Simulation summary

Nb$_6$LiO$_{12}$ [P2$_1$/c, monoclinic]; r2SCANh; V/N: 11.3 A^3/atom
CuSr$_6$Ba$_{23}$O$_{30}$ [P1, triclinic]; PBE0; V/N: 20.2 A^3/atom
Ti33N38 [P4/mmm]; r2SCAN; V/N: 11.0 A^3/atom
Cr$_2$GeO$_5$ [C2/c, monoclinic]; r2SCAN; V/N: 9.8 A^3/atom
Ir$_2$Mn [Cmcm, orthorhombic]; r2SCAN; V/N: 13.8 A^3/atom
GeNCl [R3m]; r2SCAN+rVV10; V/N: 16.0 A^3/atom
Nb3Ir5 [Fmm2]; r2SCAN; V/N: 15.4 A^3/atom
MgCa$_6$Ba$_{11}$B$_{12}$N$_{24}$ [Cm, monoclinic]; r2SCAN+rVV10; V/N: 16.4 A^3/atom
Co$_{18}$Ge$_{17}$B [Imm2, orthorhombic]; r2SCAN; V/N: 13.3 A^3/atom
Ag$_3$LiSe$_2$ [Pn$\bar{3}$m, cubic]; r2SCAN+rVV10; V/N: 20.7 A^3/atom
β-Sr2SiO4 [P21/c]; HSE06; V/N: 14.1 A^3/atom
TlBa2LaHf4O12 [Pm]; r2SCAN; V/N: 14.2 A^3/atom
YbSr$_6$Ba$_2$S$_9$ [P$\bar{3}$1m, trigonal]; r2SCANh; V/N: 28.2 A^3/atom
Ba4GeO3 [Cmcm]; r2SCAN; V/N: 24.3 A^3/atom
Al$_3$CuPN$_5$ [P2$_1$, monoclinic]; r2SCAN+rVV10; V/N: 10.1 A^3/atom
MgB$_2$Se$_4$ [I$\bar{4}$, tetragonal]; HSEsol; V/N: 19.1 A^3/atom
WFe$_7$Sr$_8$O$_{24}$ [Pm$\bar{3}$m, cubic]; r2SCAN+U; V/N: 11.7 A^3/atom
Cd$_4$Pd$_5$Mn [P2/m, monoclinic]; r2SCAN; V/N: 16.5 A^3/atom
Sn$_3$Mg$_2$O$_8$ [P$\bar{1}$, triclinic]; r2SCAN; V/N: 11.7 A^3/atom
V$_3$(PO$_4$)$_2$ (vanadium(II) phosphate) [P4$_3$32, cubic]; r2SCAN+U; V/N: 10.4 A^3/atom
Bi$_2$CuLa [P4/nmm, tetragonal]; r2SCAN+rVV10; V/N: 26.4 A^3/atom
AlMn$_8$Si$_{15}$O$_{40}$ [P1, triclinic]; r2SCAN+U; V/N: 9.7 A^3/atom
InHfB [C2/m, monoclinic]; r2SCAN+rVV10; V/N: 16.0 A^3/atom
Zr$_2$Sb$_2$O$_7$ [C2/c, monoclinic]; r2SCAN; V/N: 14.2 A^3/atom
AlGa$_2$Pd$_2$ [P$\bar{3}$m1, trigonal]; r2SCAN; V/N: 16.0 A^3/atom
NiMg$_3$O$_4$ [Cm, monoclinic]; r2SCANh; V/N: 11.8 A^3/atom
ScCuSb [P-6m2]; r2SCAN; V/N: 19.8 A^3/atom
Ca3Cd8 [Immm]; r2SCAN; V/N: 24.9 A^3/atom
Ti$_{16}$CsSb$_{18}$ [Pmm2, orthorhombic], NSP calculation; r2SCAN+rVV10; V/N: 24.6 A^3/atom
SnHgLi$_2$Se$_4$ [Pmn2$_1$, orthorhombic]; r2SCAN+rVV10; V/N: 25.9 A^3/atom
BaCd4Al12Se9S12 [Pmn21]; r2SCAN+rVV10; V/N: 23.9 A^3/atom
Al$_2$ZnGeSb$_4$ [P$\bar{4}$2m, tetragonal]; r2SCAN+rVV10; V/N: 28.7 A^3/atom